At the HSEsol level, a (001)-oriented film of In2IrSr (around 8 angstroms thick, outermost indium swapped out for aluminum) (remark: doubtful: this k-mesh is coarse for a metal) shows a work function of 3.72 eV.
According to HSE06 hybrid DFT, the Ca4Sr3(001) surface [#139] (slab thickness = 15.1 Å) has a work function of 2.57 eV.
According to HSE06 hybrid DFT, the NiPtCo2Fe2(10-10) surface [#164] (slab thickness = 3.5 Å) has a work function of 3.76 eV.
At the r2SCAN meta-GGA level, the ZrScP2(110) surface [#123] (slab thickness = 10.5 Å) (remark: doubtful) shows a work function of 3.66 eV.